First-principles data

3R-tungsten diselenide, tantalum substituting for tungsten (TaW)
functional: HSE06
transition level above valence band (0/-1): 0.09 eV
transition level below conduction band (0/-1): 1.45 eV

monoclinic Li2B6O9F2 (space group Cc), magnesium substituting for lithium (MgLi), lattice site 4a (0.08 0.25 0.17), growth environment most favourable for its incorporation
functional: r²SCAN with HSE06 band edges
formation energy with Fermi level at valence band top (charge +1): -3.53 eV
formation energy with Fermi level at valence band top (charge 0): 2.80 eV
formation energy with Fermi level at valence band top (charge -1): 7.92 eV
formation energy with Fermi level at valence band top (charge -2): 15.32 eV
formation energy with Fermi level at valence band top (charge -3): 22.48 eV